Calculated properties

Within r2SCAN, Ta_{Zr} (6-fold site) in Zr4C3P in P63/mmc (sublattice concentration 1/24) is found to have a mean density of states in a window of roughly ±0.4 eV centred on E_F of 0.199 states/eV per atom.
ZnWN2(11-20) surface in P63/mmc (5.8 Å thick film) was studied in r2SCAN+SOC, where its conduction band minimum below the vacuum level equals 3.66 eV.
Within r2SCAN+D3(BJ), a neutral Ba vacancy in Ba2CuWO6 in I4/mmm (30-atom cell, from the pure elements) (remark: doubtful: it includes the strain energy of another functional's geometry) is found to have a formation energy of 9.52 eV.
Within mBEEF, V_{K}^{0} in K2NaBi in P63/mmc (32-site supercell, all Δμ = 0 relative to the elemental phases) (remark: doubtful: it includes the strain energy of another functional's geometry) is found to have a formation energy of 1.18 eV.